Simulation summary

Compound, System, Method, Frozen-ion piezoelectric stress coefficient e33 [C/m2], e33^int [C/m2], Frozen-ion elastic constant C33 [GPa]
"titanium-doped Hf0.25Zr0.75O2 in the polar Pca2_1 phase, Ti on 3.12% of cation sites", "0 GPa, Zr24Hf7TiO64 quasirandom supercell, single configuration, single domain, 1-axis on the long axis, 3-axis on the polarization vector as defined from cubic fluorite", r2SCAN+rVV10, 0.66, -2.42, 431
"wurtzite AlN alloyed with Sr and Ge at 25% and 25% of the cation sites, respectively", "fully relaxed, single Al24Sr12Ge12N48 SQS, single domain", r2SCAN+rVV10, -0.53, 1.25, 355
polar orthorhombic Hf0.5Zr0.5O2 (space group Pca2_1) with 6.25% of the cations replaced by Mg and 6.25% by W, "0 GPa, Hf14Zr14Mg2W2O64 quasirandom supercell, single configuration, single domain, 1-axis on the long axis, 3-axis on the polarization vector as defined from cubic fluorite", r2SCAN+rVV10, 0.62, -2.22, 441